{"formula": "cyclo[CCHCHCHCH] adsorbed on Al-terminated θ-CuAl2(001)", "xc": "rev-vdW-DF2", "minimum adsorbate–surface C–Al distance [Å]": 1.99, "longest C-C bond length in the adsorbate [Å]": 1.45, "longest intra-adsorbate C-H bond length [Å]": 1.10}